Crystal; Case; Functional; Remark; C_Q(¹¹⁵In) [MHz]
amorphous InGaZnO4 quenched at 270 K/ps; In atom (bonded to 5 O at 2.03 to 2.42 Å), no defects, quench #3; LAK on r2SCAN geometries; "such values missed their lab check, which had only other elements; a learned potential made the glass"; 231